DFT results

With DFT (r2SCAN), we obtain for Ru2O5 [C2/m] (evaluated at temperature T = 600 K) a frequency below which heat is carried (50%) of 75 cm-1 and a frequency below which heat is carried (90%) of 216 cm-1.
With DFT (r2SCAN), we obtain for MgPdO3 [R3c] (evaluated at temperature T = 600 K) a frequency below which heat is carried (50%) of 105 cm-1 and a frequency below which heat is carried (90%) of 215 cm-1.
Calculations on Cu6GeNbS8 [P63mc] (at 600 K) with DFT (r2SCAN) yield a frequency below which heat is carried (50%) of 33 cm-1 and a frequency below which heat is carried (90%) of 52 cm-1.
With r2SCAN+rVV10, we obtain for ordered MgTe0.2Se0.8 [P3m1] (evaluated at temperature T = 300 K) a frequency below which heat is carried (50%) of 54 cm-1 and a frequency below which heat is carried (90%) of 97 cm-1.
With DFT (r2SCAN), we obtain for Y2CF2 [P-3m1] (evaluated at temperature T = 300 K) a frequency below which heat is carried (50%) of 90 cm-1 and a frequency below which heat is carried (90%) of 219 cm-1.
With DFT (r2SCAN), we obtain for Ruddlesden–Popper Ba3Sn2O7 (evaluated at temperature T = 300 K) a frequency below which heat is carried (50%) of 57 cm-1 and a frequency below which heat is carried (90%) of 265 cm-1.
Calculations on ordered Rb0.5Li0.5LaSe2 [Cmcm] (evaluated at temperature T = 300 K) with r2SCAN+rVV10 yield a frequency below which heat is carried (50%) of 39 cm-1 and a frequency below which heat is carried (90%) of 103 cm-1.
With DFT (r2SCAN), we obtain for Ba3Sc2O5S [P4/mmm] (evaluated at temperature T = 600 K) a frequency below which heat is carried (50%) of 84 cm-1 and a frequency below which heat is carried (90%) of 366 cm-1.